Computed values

Crystal, Space group, Case, Method, Remark, Result, measured
C14H14N4O6, P-1, -, r²SCAN+D3(BJ), without LO-TO splitting, highest zone-center phonon frequency 3455 cm⁻¹, -
Zr6C, P-31m, -, WC, -, theoretical band gap 0.00 eV, -
LiNbO3-type magnesium titanate, R3c, uniaxial [1-100] strain of +1.5%, DFT (LDA), doubtful, mean electron effective mass 1.85 electron masses, -
VTiMnSe4, Cm, parallel spin alignment, DFT (PBEsol), -, net magnetic moment 0.53 μB per atom, -
GaIn4BN6, P3, -, DFT (LDA), doubtful: it includes the strain energy of another functional's geometry, formation energy -0.29 eV per atom, -
C6H6O4, P21, -, r²SCAN+D3(BJ), doubtful: the cell isn't fully relaxed, mean electron effective mass 2.42 electron masses, -
AlNa2F5, Immm, -, PET-MAD-S 1.6 (machine-learned potential), -, bulk modulus 57 GPa, -
GaRh2YGe, P4/nmm, -, DFT (r2SCAN), -, lattice constant a 4.114 Å; lattice constant c 10.35 Å; density 8.285 g/cm³; mean distance to the nearest neighbour 2.585 Å, -
Ag2Lu, P6/mmm, -, hybrid DFT (HSE06), -, bulk modulus 71 GPa, -
FeTiB2, P21/c, -, PET-OMat-S (machine-learned potential), -, bulk modulus 208 GPa, -
IrS2, Pa-3, -, DFT (PBEsol), -, density of states within about 0.4 eV of the Fermi level 0.669 states/eV per atom; shear modulus (Hill average) 96.00 GPa; Young's modulus (Hill average) 246.2 GPa; elastic constant C11 326.2 GPa; elastic constant C12 119.5 GPa; elastic constant C44 91.39 GPa, -
Ga5N2AsSb2, I-4m2, -, DFT (PBEsol), -, volume 19.5 Å³ per atom, -
AlNi5Co, I4mm, -, PET-OMat-S (machine-learned potential), -, bulk modulus 186 GPa, -
NbPtS2TeSe, P1, P1 order with 80% unlike pairs, HSE06+D3(BJ), -, theoretical band gap 0.00 eV, -
C8H5ClN4, P-1, -, r²SCAN+D3(BJ), -, hole mass (harmonic mean over directions) 2.071 m_e, -
rhombohedral tungsten disulfide, -, [1-100]–[11-20] shear strain: +1.5%, MN15, -, theoretical smallest direct gap 3.886 eV, "unstrained WS2 (3R, R3m): smallest direct gap = 2.06 eV (77 K, A exciton transition energy, exciton binding not added)"